{"formula": "ScZrSnC", "sg": "P63mc", "case": "(10-10) surface, 11.6 Å film", "xc": "EV93", "work function Φ [eV]": 2.94}
{"formula": "VW3CN3(11-20) surface", "sg": "P3m1, No. 156", "case": "film thickness 7.1 Å", "xc": "GGA-PBEsol", "work function Φ [eV]": 4.68}